{"formula": "La4YMg2", "sg": "#166", "xc": "DFT-r2SCAN", "absorption of a small sphere in water (400 to 700 nm) [μm²/μm³]": 19, "absorption of a small sphere in water (700 to 1350 nm) [μm²/μm³]": 4.1}
{"formula": "MgCu5Zn2", "sg": "#123", "xc": "DFT-r2SCAN", "colour CIELAB (L*)": 90, "colour CIELAB (a*)": 4, "colour CIELAB (b*)": 34, "colour CIELAB (C*)": 34}